formula  space group  theory  net magnetization [μB per atom]
AlN  P3m1, trigonal  r2SCAN  0.00
Ti$_7$Ta  P-6m2, hexagonal  r2SCAN  0.00
InAs$_7$Se$_{12}$  Pc, monoclinic  r2SCAN+rVV10  0.00
KLi$_2$TaTe$_4$  I-42m, tetragonal  HSE06+D3  0.00